Simulation summary

Task: estimate the DFT-LDA result for NbTaC$_2$ (space group P$\bar{6}$m2, No. 187).
Answer: density of states within about 0.4 eV of the Fermi energy 0.407 states/eV per atom

Task: estimate the DFT (PBEsol) result for Ge$_3$C(11$\bar{2}$0) surface (space group P3m1, No. 156) (film thickness 7.2 Å).
Answer: average nearest-neighbor distance 2.078 Å, vertical distance between the film's topmost and bottommost nuclei 7.119 Å and smallest interatomic separation 1.891 Å